Simulation summary

The (10-10) face of hexagonal MgYAl intermetallic in P63/mmc (slab thickness = 8.7 Å) was studied in GGA-PBEsol, where its average DOS within approximately ±0.2 eV of the Fermi level equals 1.019 states/eV per atom.